When CuPSe (Pnma, No. 62) is calculated with r2SCAN, the average volume per atom is 19.3 A^3/atom.

When TiSiO4 (Cmmm) is calculated with rigid-ion Morse (force field), the average volume per atom is 9.4 A^3/atom.